r2SCAN+rVV10 gives the reaction Hf(NMe2)4 → HfC8H24N4(H)* (in which the surface's O-H bond parts, with what it took from the surface in brackets; Hf(NMe2)4 = tetrakis(dimethylamido)hafnium) at a full inhibitor layer of ethanol (bound by EtOH + OH* → C2H5O* + H2O; 5.9 per nm²) on OH-terminated amorphous HfO2 (6.7 OH nm⁻²) (cell footprint 1.19 nm²) (remark: one patch of a glass that a learned potential made) a TS bond length of the reacting N–H pair of 1.33 Å and a TS bond length of the reacting O–H pair of 1.25 Å.